Simulation summary

At the DFT-LDA level, Ge-doped rutile TiO2 (1 Ge replacing Ti in 8 formula units) (Cm phase, epitaxially strained in the (110) plane to match RuO2, ideal rutile parent axes ordered a ≤ b) (remark: not checked against measurements; for one orientation of the dopants; undoped rutile TiO2 comes out much too soft; includes local shifts around the defects) shows an average Ti polar off-centering along a of 0.003 Å, an average polar displacement of Ti along b of 0.003 Å and an average polar displacement of Ti along c of 0.039 Å.

At the r²SCAN+rVV10 level, rutile TiO2 with 3 Ga for Ti and 1 interstitial Ga in 12 formula units (lowest arrangement found, stress-free, space group P1, the ideal rutile cell's axes a ≤ b) (remark: not checked against measurements; the rutile cell can't hold a distortion that may lower it; undoped rutile TiO2 comes out much too soft; includes local shifts around the defects) shows an average Ti polar off-centering along a of 0.022 Å, an average polar displacement of Ti along b of 0.001 Å, an average polar displacement of Ti along c of 0.032 Å and a formal-charge ionic polarization of 5.9 μC/cm².

At the DFT-LDA level, (In + Cl)-doped rutile TiO2 (8-f.u. cell, 1 Ti replaced with In, 1 O replaced with Cl) (most stable configuration found, cell and ions fully relaxed, Cm symmetry, ideal rutile axes (a ≤ b)) (remark: not checked against measurements; undoped rutile TiO2 comes out much too soft; includes local shifts around the defects) shows an average Ti polar off-centering along a of 0.083 Å, an average polar displacement of Ti along b of 0.064 Å and an average polar displacement of Ti along c of 0.000 Å.

According to DFT (PBEsol), anatase TiO2 with 2 In for Ti and 1 Mo for Ti in 8 formula units (lowest arrangement found, stress-free, space group P1, the ideal anatase cell's axes a ≤ b) (remark: not checked against measurements; includes local shifts around the defects) has an average Ti polar off-centering along a of 0.023 Å, an average polar displacement of Ti along b of 0.039 Å and an average polar displacement of Ti along c of 0.060 Å.

At the r²SCAN+rVV10 level, perovskite-type CaTiO3 in which lanthanum replaces 2 of the calcium atoms and scandium replaces 2 of the titanium atoms in 8 formula units (P1, one SQS, σij = 0, pseudocubic frame with a ≤ b ≤ c) (remark: not checked against measurements; the perovskite cell's tilts and polarity may come from its cation order; functionals disagree on how polar it is; includes local shifts around the defects) shows an average Ti polar off-centering along a of 0.030 Å, an average polar displacement of Ti along b of 0.004 Å and an average polar displacement of Ti along c of 0.042 Å.

At the r²SCAN+rVV10 level, Nd-doped anatase TiO2 with 2 Nd substituting for Ti and 1 oxygen vacancy per 8 formula units (energetically preferred among sampled configurations, mechanically free, P1 structure, axes a ≤ b of the anatase parent cell) (remark: not checked against measurements; the anatase cell is probably only metastable; the anatase cell is partly reconstructed; an anion lies between two sites, so this means little; includes local shifts around the defects) shows an average Ti polar off-centering along a of 0.004 Å, an average polar displacement of Ti along b of 0.038 Å, an average polar displacement of Ti along c of 0.012 Å and a formal-charge ionic polarization of 2.5 μC/cm².

At the DFT (PBEsol) level, a perovskite SrTiO3 supercell of 4 formula units with 1 Sr replaced by La and another 1 by Na (stress-free P1 cell, most stable ordering found, pseudocubic frame with a ≤ b ≤ c) (remark: not checked against measurements; functionals disagree on how polar it is; omits the quantum motion that keeps real SrTiO3 non-polar; includes local shifts around the defects) shows an average Ti polar off-centering along a of 0.055 Å, an average polar displacement of Ti along b of 0.013 Å and an average polar displacement of Ti along c of 0.023 Å.

At the r²SCAN+rVV10 level, a (001)-oriented SrTiO3/SrSnO3 perovskite superlattice (repeat unit of 1 then 1 cation layers, unstressed, symmetry P1, pseudocubic cell with b ≥ a) (remark: not checked against measurements; functionals disagree on how polar it is; its symmetry isn't settled; omits the quantum motion that keeps real SrTiO3 non-polar) shows an average Ti polar off-centering along a of 0.060 Å, an average polar displacement of Ti along b of 0.058 Å and an average polar displacement of Ti along c of 0.001 Å.

According to DFT (PBEsol), oxygen-deficient Al-doped rutile TiO2 (2 Ti-site Al and 1 O vacancy in 8 f.u.) (most stable configuration found, (110)-oriented film, +1% in-plane biaxial strain, Cm symmetry, axes of the ideal rutile cell, a ≤ b) (remark: not checked against measurements; undoped rutile TiO2 comes out much too soft; includes local shifts around the defects) has an average Ti polar off-centering along a of 0.035 Å, an average polar displacement of Ti along b of 0.035 Å, an average polar displacement of Ti along c of 0.066 Å and a formal-charge ionic polarization of 13.3 μC/cm².

According to r²SCAN+rVV10, rutile TiO2 with 1 Pb for Ti and 1 O vacancy in 12 formula units (lowest arrangement found, stress-free, space group Pm, the ideal rutile cell's axes a ≤ b) (remark: not checked against measurements; the rutile cell is partly reconstructed; the rutile cell can't hold a distortion that may lower it; undoped rutile TiO2 comes out much too soft; includes local shifts around the defects) has an average Ti polar off-centering along a of 0.006 Å, an average polar displacement of Ti along b of 0.006 Å and an average polar displacement of Ti along c of 0.043 Å.

According to DFT (PBEsol), Ba-doped anatase TiO2 with 1 Ba substituting for Ti and 1 oxygen vacancy per 16 formula units (energetically preferred among sampled configurations, mechanically free, P1 structure, axes a ≤ b of the anatase parent cell) (remark: not checked against measurements; the anatase cell is partly reconstructed; functionals disagree on whether it's polar; includes local shifts around the defects) has an average Ti polar off-centering along a of 0.007 Å, an average polar displacement of Ti along b of 0.044 Å and an average polar displacement of Ti along c of 0.044 Å.

At the r²SCAN+rVV10 level, perovskite SrTiO3 with 1 Ba for Sr in 4 formula units ((001) film clamped to the lattice of SrRuO3, space group Pm, pseudocubic axes a ≤ b) (remark: not checked against measurements; for one orientation of the dopants; omits the quantum motion that keeps real SrTiO3 non-polar; includes local shifts around the defects) shows an average Ti polar off-centering along a of 0.022 Å, an average polar displacement of Ti along b of 0.022 Å and an average polar displacement of Ti along c of 0.086 Å.

According to DFT (PBEsol), perovskite BaTiO3 with 1 Y for Ti and 1 Ta for Ti in 8 formula units (lowest arrangement found, stress-free, space group Cm, pseudocubic axes a ≤ b ≤ c) (remark: not checked against measurements; includes local shifts around the defects) has an average Ti polar off-centering along a of 0.090 Å, an average polar displacement of Ti along b of 0.090 Å and an average polar displacement of Ti along c of 0.194 Å.

At the DFT (PBEsol) level, rutile TiO2 codoped with 1 Ba_Ti and 2 Ta_Ti per 16 f.u. (most stable ordering identified (P1), optimized at zero stress, undistorted rutile axes labeled so that a ≤ b) (remark: not checked against measurements; the rutile cell is partly reconstructed; the rutile cell can't hold a distortion that may lower it; undoped rutile TiO2 comes out much too soft; includes local shifts around the defects) shows an average Ti polar off-centering along a of 0.111 Å, an average polar displacement of Ti along b of 0.111 Å and an average polar displacement of Ti along c of 0.059 Å.

According to r²SCAN+rVV10, perovskite-phase SrTiO3 with Hf occupying 1 of the Ti sites in 4 formula units ((110) epitaxial film at a biaxial misfit strain of -2%, P1 phase, pseudocubic axes chosen so that a ≤ b) (remark: not checked against measurements; for one orientation of the dopants; omits the quantum motion that keeps real SrTiO3 non-polar; includes local shifts around the defects) has an average Ti polar off-centering along a of 0.053 Å, an average polar displacement of Ti along b of 0.051 Å and an average polar displacement of Ti along c of 0.006 Å.

At the DFT (PBEsol) level, TiO2 (rutile) ((101) film strained 50% of the way to the lattice of MoO2, space group P1, the ideal rutile cell's axes) (remark: not checked against measurements; undoped rutile TiO2 comes out much too soft) shows an average Ti polar off-centering along a of 0.001 Å, an average polar displacement of Ti along b of 0.001 Å, an average polar displacement of Ti along c of 0.001 Å and a formal-charge ionic polarization of 0.2 μC/cm².

At the r²SCAN+rVV10 level, rutile TiO2 with 6 Zr for Ti in 8 formula units (one quasi-random cell, stress-free, space group Cm, the ideal rutile cell's axes a ≤ b) (remark: not checked against measurements; undoped rutile TiO2 comes out much too soft; includes local shifts around the defects) shows an average Ti polar off-centering along a of 0.106 Å, an average polar displacement of Ti along b of 0.106 Å and an average polar displacement of Ti along c of 0.010 Å.

According to DFT (PBEsol), perovskite BaTiO3 with 1 Ti vacancy and 2 O vacancies in 8 formula units (lowest arrangement found, stress-free, space group Cm, pseudocubic axes a ≤ b ≤ c) (remark: not checked against measurements; includes local shifts around the defects) has an average Ti polar off-centering along a of 0.052 Å, an average polar displacement of Ti along b of 0.052 Å and an average polar displacement of Ti along c of 0.091 Å.

According to r²SCAN+rVV10, oxygen-deficient Al-doped rutile TiO2 (2 Ti-site Al and 1 O vacancy in 16 f.u.) (most stable configuration found, (001)-oriented film, +1% in-plane biaxial strain, Cm symmetry, axes of the ideal rutile cell, a ≤ b) (remark: not checked against measurements; the rutile cell can't hold a distortion that may lower it; functionals disagree on whether it's polar; undoped rutile TiO2 comes out much too soft; includes local shifts around the defects) has an average Ti polar off-centering along a of 0.032 Å, an average polar displacement of Ti along b of 0.032 Å and an average polar displacement of Ti along c of 0.013 Å.

At the DFT-LDA level, a perovskite SrTiO3 supercell of 8 formula units with 2 Ti replaced by Ta and 1 Sr removed (stress-free P2 cell, most stable ordering found, pseudocubic frame with a ≤ b ≤ c) (remark: not checked against measurements; omits the quantum motion that keeps real SrTiO3 non-polar; includes local shifts around the defects) shows an average Ti polar off-centering along a of 0.000 Å, an average polar displacement of Ti along b of 0.000 Å and an average polar displacement of Ti along c of 0.088 Å.

At the DFT-LDA level, perovskite-phase BaTiO3 with Hf occupying 4 of the Ti sites in 8 formula units (one SQS supercell, zero stress, Cc symmetry, apc ≤ bpc ≤ cpc) (remark: not checked against measurements; includes local shifts around the defects) shows an average Ti polar off-centering along a of 0.064 Å, an average polar displacement of Ti along b of 0.078 Å and an average polar displacement of Ti along c of 0.078 Å.

According to DFT-LDA, oxygen-deficient Er-doped rutile TiO2 (2 Ti-site Er and 1 O vacancy in 12 f.u.) (most stable ordering identified (P1), optimized at zero stress, undistorted rutile axes labeled so that a ≤ b) (remark: not checked against measurements; the rutile cell can't hold a distortion that may lower it; functionals disagree on whether it's polar; undoped rutile TiO2 comes out much too soft; includes local shifts around the defects) has an average Ti polar off-centering along a of 0.035 Å, an average polar displacement of Ti along b of 0.043 Å and an average polar displacement of Ti along c of 0.003 Å.

According to DFT-LDA, rutile TiO2 with 1 O replaced by N and 1 interstitial hydrogen in a supercell of 8 formula units (most stable configuration found, cell and ions fully relaxed, Cm symmetry, ideal rutile axes (a ≤ b)) (remark: not checked against measurements; undoped rutile TiO2 comes out much too soft; includes local shifts around the defects) has an average Ti polar off-centering along a of 0.049 Å, an average polar displacement of Ti along b of 0.024 Å, an average polar displacement of Ti along c of 0.000 Å and a formal-charge ionic polarization of 11.0 μC/cm².

According to DFT-LDA, perovskite-phase SrTiO3 with Ca occupying 4 of the Sr sites in 8 formula units (single quasirandom P1 structure, (111) thin film at a biaxial misfit strain of 0%, pseudocubic lattice parameters a ≤ b ≤ c) (remark: not checked against measurements; the perovskite cell's tilts and polarity may come from its cation order; omits the quantum motion that keeps real SrTiO3 non-polar; includes local shifts around the defects) has an average Ti polar off-centering along a of 0.000 Å, an average polar displacement of Ti along b of 0.013 Å and an average polar displacement of Ti along c of 0.129 Å.

According to DFT (PBEsol), TiO2 (rutile) ((110) film at +0.5% biaxial strain, space group Ima2, the ideal rutile cell's axes a ≤ b) (remark: not checked against measurements; undoped rutile TiO2 comes out much too soft) has an average Ti polar off-centering along a of 0.000 Å, an average polar displacement of Ti along b of 0.000 Å, an average polar displacement of Ti along c of 0.000 Å and a formal-charge ionic polarization of 0.0 μC/cm².

At the DFT (PBEsol) level, perovskite-type SrTiO3 in which lanthanum replaces 1 of the strontium atoms and aluminum replaces 1 of the titanium atoms in 4 formula units (lowest arrangement found, (111) film at +2% biaxial strain, space group P1, pseudocubic axes a ≤ b ≤ c) (remark: not checked against measurements; functionals disagree on how polar it is; for one orientation of the dopants; omits the quantum motion that keeps real SrTiO3 non-polar; includes local shifts around the defects) shows an average Ti polar off-centering along a of 0.023 Å, an average polar displacement of Ti along b of 0.056 Å and an average polar displacement of Ti along c of 0.002 Å.

According to r²SCAN+rVV10, rutile TiO2 with 1 Be for Ti and 2 interstitial H in 16 formula units (lowest arrangement found, stress-free, space group P1, the ideal rutile cell's axes a ≤ b) (remark: not checked against measurements; the rutile cell is partly reconstructed; the rutile cell can't hold a distortion that may lower it; undoped rutile TiO2 comes out much too soft; includes local shifts around the defects) has an average Ti polar off-centering along a of 0.001 Å, an average polar displacement of Ti along b of 0.019 Å and an average polar displacement of Ti along c of 0.032 Å.

According to DFT-LDA, perovskite-phase SrTiO3 with Ba occupying 1 of the Sr sites in 4 formula units ((001) film at -3% biaxial strain, space group Cmm2, pseudocubic axes a ≤ b) (remark: not checked against measurements; for one orientation of the dopants; omits the quantum motion that keeps real SrTiO3 non-polar; includes local shifts around the defects) has an average Ti polar off-centering along a of 0.000 Å, an average polar displacement of Ti along b of 0.000 Å and an average polar displacement of Ti along c of 0.150 Å.

At the DFT (PBEsol) level, rutile TiO2 codoped with 1 Gd_Ti and 1 Ta_Ti per 8 f.u. (most stable configuration found, cell and ions fully relaxed, Cm symmetry, ideal rutile axes (a ≤ b)) (remark: not checked against measurements; its symmetry isn't settled; undoped rutile TiO2 comes out much too soft; includes local shifts around the defects) shows an average Ti polar off-centering along a of 0.046 Å, an average polar displacement of Ti along b of 0.046 Å and an average polar displacement of Ti along c of 0.020 Å.

According to DFT (PBEsol), oxygen-deficient Ga-doped rutile TiO2 (2 Ti-site Ga and 1 O vacancy in 8 f.u.) (most stable ordering identified (P1), optimized at zero stress, undistorted rutile axes labeled so that a ≤ b) (remark: not checked against measurements; functionals disagree on whether it's polar; undoped rutile TiO2 comes out much too soft; includes local shifts around the defects) has an average Ti polar off-centering along a of 0.074 Å, an average polar displacement of Ti along b of 0.049 Å and an average polar displacement of Ti along c of 0.074 Å.

According to DFT-LDA, rutile TiO2 codoped with 1 Sc_Ti and 1 Ta_Ti per 16 f.u. (lowest arrangement found, stress-free, space group Fmm2, the ideal rutile cell's axes a ≤ b) (remark: not checked against measurements; functionals disagree on how polar it is; undoped rutile TiO2 comes out much too soft; includes local shifts around the defects) has an average Ti polar off-centering along a of 0.000 Å, an average polar displacement of Ti along b of 0.000 Å, an average polar displacement of Ti along c of 0.002 Å and a formal-charge ionic polarization of 0.0 μC/cm².

According to DFT (PBEsol), perovskite-type CaTiO3 in which lanthanum replaces 4 of the calcium atoms and gallium replaces 4 of the titanium atoms in 8 formula units (P1, one SQS, σij = 0, pseudocubic frame with a ≤ b ≤ c) (remark: not checked against measurements; the perovskite cell's tilts and polarity may come from its cation order; includes local shifts around the defects) has an average Ti polar off-centering along a of 0.017 Å, an average polar displacement of Ti along b of 0.020 Å and an average polar displacement of Ti along c of 0.024 Å.